Simulation summary

[rMS-RPBEl] tetragonal AlTiN2 (space group I-42d), neutral titanium on the aluminum site, 32-atom cell, from the pure elements (remark: doubtful: it includes the strain energy of another functional's geometry): formation energy = -0.80 eV
[r2SCAN] orthorhombic Pd2MoGe3 (space group Pmc2_1), neutral molybdenum on the germanium site (next to 2 Ge, 1 Mo and 5 Pd), 24-atom cell, from the pure elements: formation energy = 2.68 eV
[PBEsol] tetragonal Al3ZrHf12 (space group P4/mmm), neutral carbon interstitial, 32-atom cell, from the pure elements: formation energy = -0.99 eV
[rSCAN] Pb2CdSeTe2 (space group P3m1), neutral Cd-on-Te antisite (next to 6 Pb), 24-atom cell, from the pure elements (remark: doubtful: it includes the strain energy of another functional's geometry): formation energy = 2.45 eV
[r2SCAN] trigonal MnS2O6F2 (manganese(II) fluorosulfate) (space group P-3), neutral sulfur monovacancy, 33-atom cell, from the pure elements (remark: doubtful: it includes the strain energy of another functional's geometry): formation energy = 10.08 eV
[SevenNet-l3i5 (machine-learned potential)] Rb2Ti6O13 (space group C2/m), neutral O vacancy (site 6 of 7), 42-atom cell, from the pure elements: formation energy = 5.52 eV
[PET-OMat-S (machine-learned potential)] monoclinic W3TaS5Te3 (space group Pm), neutral tellurium monovacancy (site 1 of 3), 24-atom cell, from the pure elements (remark: doubtful: it includes the strain energy of another functional's geometry): formation energy = 2.21 eV
[r2SCAN] tetragonal PtCrMo2N (space group P4/mmm), neutral molybdenum on the platinum site, 30-atom cell, from the pure elements (remark: doubtful): formation energy = 0.90 eV
[PET-OMAD-S (machine-learned potential)] Nb2CSb (space group R-3m), neutral Sb vacancy, 28-atom cell, from the pure elements: formation energy = 1.67 eV
[PBEsol] cubic RuHfSb (space group F-43m), neutral hafnium monovacancy, 24-atom cell, from the pure elements: formation energy = 2.91 eV
[HSE06] rhombohedral SnGe3S2Se2 (space group R3m), neutral germanium monovacancy (site 2 of 3), 32-atom cell, from the pure elements (remark: doubtful: it includes the strain energy of another functional's geometry): formation energy = -0.06 eV
[HSE06] monoclinic PdPt7Ge3Si5 (space group Pm), neutral platinum monovacancy (next to 1 Ge, 4 Pt and 5 Si), 32-atom cell, from the pure elements (remark: doubtful: it includes the strain energy of another functional's geometry): formation energy = 2.35 eV